Computed values

| formula | space group | case | functional | remark | computed largest eigenvalue gap in the neighborhood of the Fermi level [eV] | computed energy gap between occupied and unoccupied states [eV] | measured |
|---|---|---|---|---|---|---|---|
| orthorhombic TaO2F | #74 | Hf_Ta center, 1 of 8 replaced | DFT-PBEsol | - | 2.527 | 0.000 | undoped TaO2F (Pm-3m): optical gap = 4.1 eV (powder, diffuse reflectance) |
| chalcopyrite ZnSiAs2 | - | - | revTPSS | - | 1.146 | 1.146 | band gap = 1.7 eV (chalcopyrite, 300 K, direct) |
| SbSe2 | C2/m | Pb substituting for Sb, 1 in 12 | rev-vdW-DF2 | - | 0.514 | 0.000 | - |
| tetragonal AlGaIn2Te4 | #121 | - | DFT-HSE06 | - | 0.282 | 0.282 | - |
| orthorhombic Mg2SiO4 | #36 | Cd_Mg center (4-fold site), 1 of 20 replaced | DFT-r2SCAN | doubtful: the cell isn't fully relaxed | 5.125 | 5.125 | undoped Mg2SiO4 (forsterite, Pnma): band gap = 8.7 eV (300 K, normal-incidence specular reflectance) |
| tetragonal Ga2ZnSe4 | #111 | Cd_Zn center, 25% Cd substitution | DFT-HSE06 | - | 2.085 | 2.085 | undoped Ga2ZnSe4 (phase not stated): band gap = 2.2 eV (298 K, approximate) |
| monoclinic Hg2CdS3 | #5 | Ga_Hg center, 1 of 8 replaced | BEEF-vdW | - | 0.683 | 0.000 | - |
| Mg2Pb3S4Se | C2/m | neutral Mg-on-Pb antisite (next to 3 S and 3 Se), 30-atom cell | DFT-PBEsol | - | 1.064 | 1.064 | - |